{"compound": "C₈H₈ClN₃S", "space_group": "P1̄, triclinic", "method": "r²SCAN+rVV10", "mean Bader charge (C) [e]": 0.20, "mean Bader charge (H) [e]": 0.22, "mean Bader charge (N) [e]": -0.99, "mean Bader charge (S) [e]": -0.14, "mean Bader charge (Cl) [e]": -0.25}
{"compound": "TiV₂O₆", "space_group": "C2/m, monoclinic", "method": "r²SCAN+U", "mean Bader charge (Ti) [e]": 2.44, "mean Bader charge (V) [e]": 2.16, "mean Bader charge (O) [e]": -1.13}
{"compound": "HfSeS", "space_group": "C2/m, monoclinic", "method": "r²SCAN+rVV10", "mean Bader charge (Hf) [e]": 2.17, "mean Bader charge (Se) [e]": -1.02, "mean Bader charge (S) [e]": -1.14}
{"compound": "La2Pd4In3", "space_group": "Cmce", "method": "DFT-r2SCAN", "mean Bader charge (La) [e]": 1.49, "mean Bader charge (Pd) [e]": -0.87, "mean Bader charge (In) [e]": 0.18}
{"compound": "Y₂IrB₆", "space_group": "Pbam, orthorhombic", "method": "DFT-r2SCAN", "mean Bader charge (Y) [e]": 1.72, "mean Bader charge (Ir) [e]": -0.43, "mean Bader charge (B) [e]": -0.50}
{"compound": "SrNiGe₂", "space_group": "R3̄m, rhombohedral", "method": "DFT-r2SCAN", "mean Bader charge (Sr) [e]": 1.33, "mean Bader charge (Ni) [e]": -0.39, "mean Bader charge (Ge) [e]": -0.47}
{"compound": "Cu₃PdBr₈", "space_group": "C2/m, monoclinic", "method": "r²SCAN+U+rVV10", "mean Bader charge (Cu) [e]": 0.80, "mean Bader charge (Pd) [e]": 0.49, "mean Bader charge (Br) [e]": -0.36}
{"compound": "C₄H₅N₃O₅", "space_group": "P1̄, triclinic", "method": "r²SCAN+rVV10", "mean Bader charge (C) [e]": 1.07, "mean Bader charge (H) [e]": 0.54, "mean Bader charge (O) [e]": -0.94, "mean Bader charge (N) [e]": -0.76}
{"compound": "MnSnS₃", "space_group": "Pnma, orthorhombic", "method": "r²SCAN+rVV10", "mean Bader charge (Mn) [e]": 1.34, "mean Bader charge (Sn) [e]": 1.13, "mean Bader charge (S) [e]": -0.82}
{"compound": "BaSr₂TeO₆", "space_group": "P2₁/c, monoclinic", "method": "DFT-r2SCAN", "mean Bader charge (Ba) [e]": 1.58, "mean Bader charge (Sr) [e]": 1.63, "mean Bader charge (Te) [e]": 3.39, "mean Bader charge (O) [e]": -1.37}
{"compound": "SrCa₂Cu₂Ge₂", "space_group": "R3̄m, rhombohedral", "method": "DFT-r2SCAN", "mean Bader charge (Sr) [e]": 1.41, "mean Bader charge (Ca) [e]": 1.28, "mean Bader charge (Cu) [e]": -0.51, "mean Bader charge (Ge) [e]": -1.47}
{"compound": "Sr2FeSbO6", "space_group": "P21/c", "method": "r²SCAN+U", "mean Bader charge (Sr) [e]": 1.63, "mean Bader charge (Fe) [e]": 1.97, "mean Bader charge (Sb) [e]": 3.05, "mean Bader charge (O) [e]": -1.38}
{"compound": "Zr₅Co₂Pt", "space_group": "I4/mcm, tetragonal", "method": "DFT-r2SCAN", "mean Bader charge (Zr) [e]": 1.24, "mean Bader charge (Co) [e]": -1.79, "mean Bader charge (Pt) [e]": -2.62}
{"compound": "BaTb₂ZnO₅", "space_group": "Pnma, orthorhombic", "method": "DFT-r2SCAN", "mean Bader charge (Ba) [e]": 1.55, "mean Bader charge (Tb) [e]": 2.14, "mean Bader charge (Zn) [e]": 1.23, "mean Bader charge (O) [e]": -1.41}
{"compound": "Y₅ScRh₆", "space_group": "Cmmm, orthorhombic", "method": "DFT-r2SCAN", "mean Bader charge (Y) [e]": 1.61, "mean Bader charge (Sc) [e]": 1.58, "mean Bader charge (Rh) [e]": -1.60}
{"compound": "Dy₂Co₂Al", "space_group": "Immm, orthorhombic", "method": "DFT-r2SCAN", "mean Bader charge (Dy) [e]": 1.33, "mean Bader charge (Co) [e]": -1.48, "mean Bader charge (Al) [e]": 0.30}
{"compound": "C₁₂H₂₈N₆NiO₆", "space_group": "P1̄, triclinic", "method": "r²SCAN+rVV10", "mean Bader charge (N) [e]": -0.59, "mean Bader charge (H) [e]": 0.09, "mean Bader charge (Ni) [e]": 1.15, "mean Bader charge (C) [e]": 0.37, "mean Bader charge (O) [e]": -0.78}
{"compound": "CuH₈C₁₀O₄F₆", "space_group": "P1̄, triclinic", "method": "r²SCAN+rVV10", "mean Bader charge (Cu) [e]": 1.20, "mean Bader charge (H) [e]": 0.08, "mean Bader charge (C) [e]": 0.69, "mean Bader charge (O) [e]": -1.18, "mean Bader charge (F) [e]": -0.68}
{"compound": "CaAu₂GaAl", "space_group": "P4/nmm, tetragonal", "method": "DFT-r2SCAN", "mean Bader charge (Ca) [e]": 1.45, "mean Bader charge (Au) [e]": -1.75, "mean Bader charge (Ga) [e]": 0.32, "mean Bader charge (Al) [e]": 1.72}
{"compound": "VNiZn", "space_group": "I4mm, tetragonal", "method": "DFT-r2SCAN", "mean Bader charge (V) [e]": 0.75, "mean Bader charge (Ni) [e]": -0.56, "mean Bader charge (Zn) [e]": -0.18}
{"compound": "K₄MnNp₃O₁₂", "space_group": "Im3̄m, cubic", "method": "r²SCAN+U", "mean Bader charge (K) [e]": 0.86, "mean Bader charge (Mn) [e]": 1.61, "mean Bader charge (Np) [e]": 2.82, "mean Bader charge (O) [e]": -1.12}
{"compound": "MgIrZnSi", "space_group": "P-6m2", "method": "DFT-r2SCAN", "mean Bader charge (Mg) [e]": 1.62, "mean Bader charge (Ir) [e]": -2.64, "mean Bader charge (Zn) [e]": 0.17, "mean Bader charge (Si) [e]": 0.86}
{"compound": "Hf₆FeSn₂", "space_group": "P6̄2m, hexagonal", "method": "DFT-r2SCAN", "mean Bader charge (Hf) [e]": 0.91, "mean Bader charge (Fe) [e]": -2.18, "mean Bader charge (Sn) [e]": -1.65}
{"compound": "In₂Hf₃Se₆", "space_group": "C2/m, monoclinic", "method": "r²SCAN+rVV10", "mean Bader charge (In) [e]": 0.69, "mean Bader charge (Hf) [e]": 1.91, "mean Bader charge (Se) [e]": -1.18}